DFT results

bare tetragonal SrTiO3(001), SrO-ended, etch step HBr(g) → Br (on 2 Sr) + H (on 1 O) (HBr splitting its H-Br bond, starting over Sr and O), 1.21 nm² cell by r²SCAN+rVV10 => zero-point correction to ΔEr, infinitely separated reactants to product 0.16 eV
amorphous Si3N4 surface with 4.3 F/nm² and 4.3 NH/nm², etch step (*N)3SiF + COF2(g) → (*N)2SiF2 + *N(COF) (COF2 breaking the Si-N back bond), Si site with initial bond lengths Si-F 1.58 Å and Si-N 1.73, 1.77, 1.80 Å, breaking the 1.77 Å bond, 1.16 nm² cell by r²SCAN+rVV10 (remark: its edge-sharing tetrahedra may be unusually reactive; one patch of a glass that a learned potential made; one site of one small amorphous model; the surface is metastable, as it has a lower form) => zero-point term in the energy of reaction, referenced to the separated reactants 0.06 eV
otherwise hydrogen-covered silicon (001)-(2×1) surface, reaction BCl3(g) → BCl2* + Cl* (dissociative adsorption) at the two atoms of one dimer (bare Si and bare Si), A = 2.36 nm² per surface cell by r²SCAN+rVV10 => change in the product's energy relative to the separated reactants on including ZPE 0.03 eV
LiF(100), ligand transfer F* + Al(CH3)3 → CH3* + AlF(CH3)2, which hands CH3 to a top Li atom (originally bonded to 5 F), 1.18 nm² cell by r²SCAN+rVV10 (remark: the ligand ends on another atom) => ΔZPE of reaction (separated reactants → separated products) -0.02 eV
hydroxylated m-HfO2(-111) (2.3 terminal OH/nm², 2.3 bridging OH/nm², 2.3 H2O/nm²), etch step *Hf + *OH + HF(g) + HF(g) → *Hf-F + HF(g) + H2O(g) (HF turning OH into H2O, with a second HF as the proton's relay), surface area of 1.31 nm² per cell by r²SCAN+rVV10 => ΔZPE of reaction (separated reactants → separated products) -0.01 eV
bare GaAs(110) surface, reaction In(CH3)3(g) → In(CH3)2* + CH3* (dissociative adsorption; In(CH3)2 goes to the As atom and CH3 to the Ga atom) at two top atoms that surface each other across a trough (bare Ga and bare As), A = 1.35 nm² per surface cell by r²SCAN+rVV10 => change in the product's energy relative to the separated reactants on including ZPE 0.03 eV
clean Si(001)-2×1, reaction Sb (second layer) + Si (top layer) → Sb (top layer) + Si (second layer) (direct exchange between the top two layers; the two bonded atoms swap places directly, with no adatom or vacancy to help), 2.36 nm² cell by r²SCAN+rVV10 (remark: a bare dimer is flat rather than buckled in some state) => ZPE contribution to the reaction energy ΔE 0.02 eV
HfAl2O5 in non-crystalline form, reaction Hf-O + HF → Hf-F + H-O of one molecule with one Hf-O bond, at one 2.12 Å bond chosen for a low-lying TS, where the attacked Hf has 6 O neighbors and the leaving O has 2 Al and 1 Hf, at 100° and 106° to the bond by r²SCAN+rVV10 (remark: a learned potential made the glass; the molecule falls apart with no barrier; the attacked bond doesn't fully break) => zero-point energy correction to the reaction energy (relative to the free gas and the empty glass) 0.11 eV
Rh(111) with a terrace Br density of 1.0 per nm², etch step *RhBr + *Br → RhBr2(g) (the Rh is an adatom, and takes Br from the terrace), surface area of 0.99 nm² per cell by r²SCAN+rVV10 (remark: r2SCAN+rVV10's magnetism here may be an artefact; the open-shell product is less sure) => ZPE correction to the reaction energy with products fully separated -0.03 eV
H-terminated Si0.75Ge0.25(001)-(2×1) apart from the reaction site, reaction Cl* + H* → HCl(g) (recombinative desorption) at neighbouring atoms of two dimers in one row (Si-Cl and Si-H), A = 2.41 nm² per surface cell by r²SCAN+rVV10 (remark: one random arrangement of the alloy) => change in the reaction energy on including ZPE, with the products fully separated -0.08 eV
Ta(110) with a terrace Cl density of 3.3 per nm², etch step *TaCl4 + *Cl → TaCl5(g) (the Ta is an adatom, and takes Cl from the terrace), surface area of 1.23 nm² per cell by r²SCAN+rVV10 => ZPE correction to the reaction energy with products fully separated -0.01 eV
Si(001)-(2×1)-Cl surface, reaction SiH4(g) + Cl* → SiH3* + HCl(g) (exchange with a surface group; the two bonds swap partners) at a surface Ge atom next to Si, A = 2.36 nm² per surface cell by r²SCAN+rVV10 (remark: other bonds change too) => ΔZPE of reaction (separated reactants → separated products) -0.01 eV